Crystal, Symmetry, Case, Theory, Remark, ⁹⁹Tc quadrupole coupling χ = eQV_zz/h [MHz]
monoclinic HfO2, P21/c, "Tc on Hf's site, charge 0, spin 3/2, about C1 symmetry, nucleus: Tc with 6 O at 1.93 to 2.16 Å, part of the defect and with the most spin", r2SCAN on HSE06 geometries, not checked against measurements, -10.0